In₆As₅Sb in P3m1, substitutional germanium on the arsenic site (Ge_As) (site 1 of 5), site fraction 1/15 / SevenNet-0+D3(BJ) (machine-learned potential) / ΔE_sub 0.6 eV
Al₅PAs₄ in R3m, substitutional indium on the aluminum site (In_Al) (site 1 of 5), site fraction 1/15 / rSCAN (remark: doubtful: it includes the strain energy of another functional's geometry) / ΔE_sub 0.7 eV
SnGeSiN₄ in P2₁/m, substitutional antimony on the tin site (Sb_Sn), site fraction 1/4 / r2SCAN+rVV10 (remark: doubtful: it includes the strain energy of another functional's geometry) / ΔE_sub 2.4 eV
SrHfSb2 in R-3m, Se substituting for Sb, 1 in 14 / r2SCAN+rVV10 (remark: doubtful: it includes the strain energy of another functional's geometry) / ΔE_sub -1.4 eV
corundum-type In2O3 in R-3c, Ge substituting for In, 1 in 16 / r2SCAN+rVV10 / ΔE_sub 1.3 eV
Zn₅S₃Se₂ in I4̄m2, substitutional bismuth on the zinc site (Bi_Zn) (next to 4 S), site fraction 1/25 / DFT (r2SCAN) / ΔE_sub 3.6 eV
HfSnS₂Se₂ in P3m1, substitutional fluorine on the sulfur site (F_S) (next to 3 Hf), site fraction 1/8 / r2SCAN+rVV10 (remark: doubtful: it includes the strain energy of another functional's geometry) / ΔE_sub -1.4 eV
Ge₃Si₁₃ in P1, substitutional gallium on the silicon site (Ga_Si) (site 4 of 13), site fraction 1/26 / DFT (r2SCAN) / ΔE_sub 0.5 eV